DFT results

Calculations on an O atom (bonded to 1 Ga and 2 Zn at 1.82 to 1.93 Å) in glassy InGaZnO4 (defect-free, quenched sample 1) with HSE06 on r²SCAN geometries (remark: such values missed their lab check; a learned potential made the glass) yield a quadrupole coupling C_Q of ¹⁷O of 5.10 MHz. With HSE06 on r²SCAN geometries, we obtain for an O atom (bonded to 2 In and 2 Zn; 2.97 Å from the defect) at an O vacancy holding one H (charge +1; as H on metal; the missing O was bonded to 2 In and 2 Zn; nearest metals In at 2.1 Å, Zn at 2.2 Å, In at 2.5 Å, Zn at 2.7 Å and Zn at 2.7 Å) in non-crystalline In-Zn oxide of metal composition In:Zn = 1:3 (remark: such values missed their lab check; a learned potential made the glass) a quadrupole coupling C_Q of ¹⁷O of 1.95 MHz.